Calculated properties

Crystal & System & Method & Remark & Result \\
\hline
slab model of the monoclinic HfO₂ (1̄11) surface (P21/c, free-standing, 6 cation layers) & bare, doped with 1 N for O and 1 F for O per 44 Å² cell, dopants in the outermost cation layer & LDA on r²SCAN+rVV10 geometries & not checked against measurements & solution energy (taking up HF and NH3 and giving off H2O) 0.916 eV per N; change in the vacuum level difference across the slab relative to the undoped slab (surface closer to the dopants minus surface farther away) -0.40 eV \\
slab model of the monoclinic ZrO₂ (1̄11) surface (P21/c, free-standing, 6 cation layers) & bare, doped with 2 N for O and 1 O vacancy per 44 Å² cell, dopants in the outermost cation layer & r²SCAN+rVV10 & not checked against measurements & nitrogen incorporation energy with uptake of NH₃ and release of H₂O 2.718 eV per N; change in the vacuum level difference across the slab relative to the undoped slab (surface closer to the dopants minus surface farther away) -0.90 eV \\
a free-standing (-111) film of 6 cation layers cut from monoclinic (P21/c) Hf0.5Zr0.5O2 & Hf and Zr in alternate planes, bare, doped with 2 N for O and 1 O vacancy per 44 Å² cell, dopants in the outermost cation layer & r²SCAN on r²SCAN+rVV10 geometries & not checked against measurements & nitrogen incorporation energy with uptake of NH₃ and release of H₂O 2.753 eV per N; change in the vacuum level difference across the slab relative to the undoped slab (surface closer to the dopants minus surface farther away) -0.92 eV \\